Calculated properties

crystal	symmetry	system	theory	electron effective mass m* [m0]	experiment
W4S3Se5	P3m1	-2% (0001) biaxial strain	DFT (LDA)	0.48	-
SnO2	P4_2/nmc	constrained to the ZrO2 lattice	DFT-PBEsol	0.15	unstrained SnO2 (P42/mnm): electron mass 0.3 m_e (density-of-states)